Computed values

MgHg2CdTe4 (space group No. 121), V(Te) | DD-RSH-CAM | (0/2+) charge transition level above the VBM: 0.91 eV | (0/2+) charge transition level below the CBM: 0.51 eV | (2-/0) charge transition level above the VBM: 1.25 eV | (2-/0) charge transition level below the CBM: 0.18 eV
Cu2MgSiSeS3 (space group Cm), Mg vacancy | DD-RSH-CAM | (1-/0) charge transition level above the VBM: 1.22 eV | (1-/0) charge transition level below the CBM: 2.15 eV | (2-/1-) charge transition level above the VBM: 1.41 eV | (2-/1-) charge transition level below the CBM: 1.95 eV
C8H8O2 (space group P21/c), C vacancy | DD-RSH-CAM | (0/1+) charge transition level above the VBM: 1.00 eV | (0/1+) charge transition level below the CBM: 4.44 eV
hafnium oxide (space group No. 29), Sc(Hf)-Sr(Hf) complex | HSE06 hybrid DFT | (1-/0) charge transition level above the VBM: 0.82 eV | (1-/0) charge transition level below the CBM: 5.26 eV | (3-/1-) charge transition level above the VBM: 1.62 eV | (3-/1-) charge transition level below the CBM: 4.47 eV